Formula & System & Method & Remark & Infrared intensity (per cell, field normal to the surface) [km/mol] \\
\hline
amorphous SiO$_2$ surface model (OH coverage = 4.1 nm⁻²) & band of the O-H stretch of OH bonded to Si (2 modes per cell) at the reacting site after the step O-H* + O-HfCl3* → (O)2HfCl2* + HCl (earlier: HfCl4 binds at O-H and loses Cl as HCl), 1.5 nm² cell & r2SCAN+rVV10 & not checked against measurements; one small patch, and a learned potential made the glass; the product may have lower forms & 33 \\
otherwise H-covered Si(110) & band of the antisymmetric deformation of SiH3 bonded to Si (2 modes per cell) at the reacting site after the step Si2H6(g) → Si2H5* + H* (at two bonded surface atoms (bare Si and bare Si)), 1.3 nm² cell & rev-vdW-DF2 & not checked against measurements; the product may have lower forms & 48 \\